DFT results

With r²SCAN+rVV10, we obtain for halite-structured Al0.67Sc0.33N with a cation-site Si occupancy of 8.33% and an anion-site C occupancy of 8.33% (0 GPa, Al28Sc16Si4C4N44 quasirandom supercell, single configuration) (remark: this method missed its lab check) a ΔE vs. wurtzite (B4) of 198.8 meV per formula unit.
With DFT-r2SCAN, we obtain for B3-type ZnO with cation-site occupancies of 25% Li and 25% Al (0 GPa, Zn24Li12Al12O48 quasirandom supercell, single configuration) (remark: not checked against measurements) a ΔE vs. wurtzite (B4) of 11.0 meV per formula unit.
Calculations on B1-phase AlN with Ga occupying 16.7% and Lu occupying 16.7% of cation sites (0 GPa, Al32Ga8Lu8N48 quasirandom supercell, single configuration) with HSE06 on r²SCAN+rVV10 geometries (remark: the same calculation in r2SCAN+rVV10 missed its lab check) yield a ΔE vs. wurtzite (B4) of 378.3 meV per formula unit.
With DFT (LDA), we obtain for rock salt ZnO with Se on 8.33% of the anion sites (no external stress, supercell composition Zn48O44Se4) (remark: the same calculation in r2SCAN+rVV10 missed its lab check) a ΔE vs. wurtzite (B4) of 287.7 meV per formula unit.
With DFT-PBEsol, we obtain for zinc blende GaN with Mg on 4.17% of the cation sites and Ta on 2.08% of the cation sites (stress-free, one quasi-random Ga45Mg2TaN48 cell) (remark: not checked against measurements) a ΔE vs. wurtzite (B4) of 22.7 meV per formula unit.
With HSE06 on r²SCAN+rVV10 geometries, we obtain for zinc blende GaN with Li on 4.17% of the cation sites and Si on 8.33% of the cation sites (stress-free, one quasi-random Ga42Si4Li2N48 cell) (remark: not checked against measurements) a ΔE vs. wurtzite (B4) of 47.1 meV per formula unit.
With HSE06 on r²SCAN+rVV10 geometries, we obtain for layered hexagonal GaN alloyed with Be and Si (8.33% and 8.33% of the cation sublattice, respectively), flat layers imposed (0 GPa, Ga40Be4Si4N48 quasirandom supercell, single configuration) (remark: not checked against measurements) a ΔE vs. wurtzite (B4) of 457.2 meV per formula unit.
Calculations on B1-phase GaN with Ca occupying 16.7% and Nb occupying 8.33% of cation sites (0 GPa, Ga36Ca8Nb4N48 quasirandom supercell, single configuration) with HSE06 on r²SCAN+rVV10 geometries (remark: the same calculation in r2SCAN+rVV10 missed its lab check) yield a ΔE vs. wurtzite (B4) of 523.5 meV per formula unit.